Simulation summary

When a (10-16)-oriented surface of Sc4SbS3 (#194) is calculated with r2SCAN, the E_surf is 0.9 J/m2. We ran r2SCAN+rVV10 on a (100)-oriented surface of ZrRhCu2 (#59) and found that its E_surf is 2.2 J/m2. When a (001)-oriented surface of CaNdCoO4 (#107) (spin polarization neglected) is calculated with r2SCAN+U (remark: may be polar), the E_surf is 1.3 J/m2. We ran r2SCAN on a (130)-oriented surface of RuBe4 (#63) and found that its E_surf is 2.2 J/m2. When a (011)-oriented surface of Zn3(AsO4)2 (#14) is calculated with r2SCAN, the E_surf is 0.5 J/m2. We ran r2SCAN on the (102) surface of Dy2Tl (Pmmn) and found that its E_surf is 1.1 J/m2. We ran r2SCAN on a (111)-oriented surface of CsCl-type CaPd and found that its E_surf is 0.9 J/m2. When the (111) surface of C8N2F4 (P212121) is calculated with r2SCAN+rVV10, the E_surf is 0.2 J/m2. When a (10-13)-oriented surface of Ra2BaO3 (#164) is calculated with r2SCAN, the E_surf is 0.5 J/m2. We ran r2SCAN on the (112) surface of Zr2Pd3Cd (P4mm) and found that its E_surf is 1.7 J/m2. We ran r2SCAN on a (11-22)-oriented surface of Zn2Ti3O8 (#186) and found that its E_surf is 1.2 J/m2. When a (100)-oriented surface of TlGaSe2 (#140) is calculated with r2SCAN+rVV10, the E_surf is 0.3 J/m2. When a (021)-oriented surface of Ag2ZnGeTeS3 (#8) is calculated with r2SCAN, the E_surf is 0.4 J/m2. When a (211)-oriented surface of Heusler Ni2MnSb is calculated with PBEsol (remark: perhaps lowered by a distortion), the E_surf is 1.3 J/m2. When a (010)-oriented surface of Cu2ZnSiTe3S (#8) is calculated with r2SCAN+rVV10, the E_surf is 0.7 J/m2. When a (211)-oriented surface of SmNi4As2 (#136) (spin polarization neglected) is calculated with r2SCAN, the E_surf is 1.3 J/m2.